Calculated properties

rev-vdW-DF2 predicts that the band of the antisymmetric Si-H stretch of SiH3 bonded to Si (4 modes per cell) at the reacting site after the step Si2H6(g) → SiH3* + SiH3* (at the two atoms of one dimer (bare Si and bare Si)) on otherwise H-covered Si0.75Ge0.25(001)-2×1 (2.4 nm² cell) (remark: not checked against measurements; the product may have lower forms) has an infrared band strength per cell for out-of-plane polarisation of 15 km/mol.
GGA-PBEsol predicts that the band of the wag of NH2 bonded to Hf and Si (mixed with the symmetric N-C stretch of CH3 bonded to N; one mode per cell) at the reacting site after the step N-H* + Hf(NMe2)4 → N-Hf(NMe2)3* + HNMe2 on β-Si3N4(10-10) with NH2 and NH coverages of 4.5 and 4.5 nm⁻² (slab model with a cell area of 1.3 nm²) (remark: not checked against measurements; the product may have lower forms; rough, from few k-points) has an in-plane infrared intensity I_x + I_y per cell of 160 km/mol.
GGA-PBEsol gives the band of the O-H stretch of hydrogen-bonded OH bonded to Ga and In (one mode per cell) at the reacting site after the step O-H* + O-SiH2(NEt2)* → (O)2SiH2* + HNEt2 (earlier: SiH2(NEt2)2 binds at O-H and loses NEt2 as HNEt2) on amorphous InGaZnO4 surface with 6.9 OH groups per nm² (slab model with a cell area of 1.2 nm²) (remark: not checked against measurements; one small patch, and a learned potential made the glass; the product may have lower forms; rough, from few k-points) an in-plane infrared intensity I_x + I_y per cell of 2400 km/mol.
GGA-PBEsol predicts that the band of the torsion of CH3 bonded to N (mixed with the skeletal bend at Si bonded to two C, N and O; rock of CH3 bonded to Si; the highest in wavenumber of 3 such; one mode per cell) at the reacting site after the step SiMe2(NMe2)2 → SiMe2(NMe2)* + NMe2* on bare (-111) surface of monoclinic HfO2 (slab model with a cell area of 1.3 nm²) (remark: not checked against measurements; the product may have lower forms; rough, from few k-points) has an in-plane infrared intensity I_x + I_y per cell of 2.8 km/mol.
rev-vdW-DF2 predicts that the band of the Al-O stretch of OH bonded to two Al and Hf (one mode per cell) at the reacting site after the step O-H* + HfI4 → O-HfI3* + HI on hydroxyl-covered (0001) face of alpha-Al2O3 with 15.3 bridged OH groups/nm² (slab model with a cell area of 1.4 nm²) (remark: not checked against measurements; the product may have lower forms; less sure, as it couples to atoms that were held) has an infrared band strength per cell for out-of-plane polarisation of 35 km/mol.
r²SCAN+rVV10 predicts that the band of the twist of CH2 bonded to C and Si (mixed with the rock of CH3 bonded to C; the higher in wavenumber of 2 such; one mode per cell) at the reacting site after the step O-H* + O-Si(nPr)Cl2* → (O)2Si(nPr)Cl* + HCl (earlier: Si(nPr)Cl3 binds at O-H and loses Cl as HCl) on amorphous SiO2 surface with 4.1 OH groups per nm² (slab model with a cell area of 1.5 nm²) (remark: not checked against measurements; one small patch, and a learned potential made the glass; the product may have lower forms) has an infrared band strength per cell for out-of-plane polarisation of 0.0 km/mol.
r²SCAN+rVV10 predicts that the band of the bend of NH bonded to Al and Si (one mode per cell) at the reacting site after the step N-H* + SiMe3(NMe2) → N-SiMe3* + HNMe2 on AlN(10-10) with 1 ML NH2 atop surface Al and 1 ML H atop surface N (one per site) (slab model with a cell area of 0.9 nm²) (remark: not checked against measurements; the product may have lower forms) has an infrared band strength per cell for out-of-plane polarisation of 46 km/mol.
r²SCAN+rVV10 predicts that the band of the bend of GeH bonded to three Ge (2 modes per cell) at the reacting site before the step S-H* + MoO2Cl2 → S-MoO2Cl* + HCl on Ge(100)-(2×1):H,SH (one of each per dimer, SH at the same end of every dimer in a row) (slab model with a cell area of 1.3 nm²) (remark: not checked against measurements) has an infrared band strength per cell for out-of-plane polarisation of 0.1 km/mol.
r²SCAN+rVV10 gives the band of the Al-C stretch of CH3 bonded to Al (one mode per cell) at the reacting site after the step SiMe3* → SiMe2* + Me* (earlier: SiMe3(NMe2) dissociates at its bond to NMe2) on bare Al(111) (1.1 nm² cell) (remark: not checked against measurements; the product may have lower forms) an infrared band strength per cell for out-of-plane polarisation of 3.3 km/mol.
r²SCAN+rVV10 gives the band of the rock of CH3 bonded to Ru (the lower in wavenumber of 2 such; one mode per cell) at the reacting site after the step InMe3 → InMe2* + Me* on Ru(0001), with a quarter layer of O in hcp hollows (2×2) (slab model with a cell area of 1.0 nm²) (remark: not checked against measurements; the product may have lower forms) an infrared band strength per cell for out-of-plane polarisation of 1.4 km/mol.
r²SCAN+rVV10 gives the band of the symmetric Hf-Cl stretch of Cl bonded to Hf (one mode per cell) at the reacting site after the step O-H* + HfCl4 → O-HfCl3* + HCl on Si0.5Ge0.5(100) with every dimer's Si capped by OH and its Ge by H, the OH groups on alternate sides of the row (slab model with a cell area of 1.2 nm²) (remark: not checked against measurements; one random arrangement of the alloy; the product may have lower forms) an infrared band strength per cell for out-of-plane polarisation of 2.4 km/mol.
rev-vdW-DF2 gives the band of the symmetric Si-Cl stretch of Cl bonded to Si (mixed with the Si-Si stretch of SiH bonded to two Cl and Si; one mode per cell) at the reacting site after the step SiHCl3(g) → SiHCl2* + Cl* (at two neighbouring top atoms (bare Si and bare Si)) on (111)-oriented silicon with hydrogen surface termination outside the reaction site (slab model with a cell area of 1.2 nm²) (remark: not checked against measurements; the product may have lower forms) an infrared band strength per cell for out-of-plane polarisation of 25 km/mol.
r²SCAN+rVV10 predicts that the band of the C-O stretch of O bonded to C and Mo (one mode per cell) at the reacting site after the step W(CO)6 → W(CO)5* + CO* on clean Mo(110) (slab model with a cell area of 1.1 nm²) (remark: not checked against measurements; the product may have lower forms) has an infrared band strength per cell for out-of-plane polarisation of 6.8 km/mol.
GGA-PBEsol gives the band of the bend of SiH bonded to two Ge and Si (the higher in wavenumber of 2 such; one mode per cell) at the reacting site before the step Cl* + H* → HCl(g) (at neighbouring atoms of two dimers in one row (Si-Cl and Si-H)) on otherwise clean Si0.25Ge0.75(001)-2×1 (slab model with a cell area of 2.5 nm²) (remark: not checked against measurements) an infrared band strength per cell for out-of-plane polarisation of 0.0 km/mol.
GGA-PBEsol gives the band of the C-H stretch of CH3 bonded to C (mixed with the C-H stretch of CH2 bonded to C and two Rh; the higher in wavenumber of 2 such; one mode per cell) at the reacting site before the step Et* + H* → C2H6 (earlier: C2H6 dissociates at a bond to H) on clean Rh(111) (slab model with a cell area of 1.0 nm²) (remark: not checked against measurements) an infrared band strength per cell for out-of-plane polarisation of 2.4 km/mol.
GGA-PBEsol predicts that the band of the Mo-Cl stretch of Cl bonded to Mo (one mode per cell) at the reacting site after the step MoO2Cl2 → MoOCl2* + O* on bare Ir(111) (1.0 nm² cell) (remark: not checked against measurements; the product may have lower forms) has an infrared band strength per cell for out-of-plane polarisation of 35 km/mol.